{"formula": "ordered Ge0.75Si0.25", "sg": "P6_3mc", "xc": "PBE", "remark": "without LO-TO splitting", "highest optical phonon frequency at Γ [cm⁻¹]": 385}
{"formula": "SrAl2TiO6", "sg": "R32", "case": "at 3 GPa", "xc": "PBE0", "calculated VBM–CBM gap [eV]": 3.84}
{"formula": "ZrMo2ReS8", "sg": "P3m1", "case": "+2.4% biaxial strain in the (0001) plane", "xc": "PBE+D3(BJ)", "calculated VBM–CBM gap [eV]": 0.00}
{"formula": "MgZn5O6", "sg": "P31m", "case": "-2.25% biaxial strain in the (0001) plane", "xc": "HSE06@PBE", "calculated VBM–CBM gap [eV]": 2.85}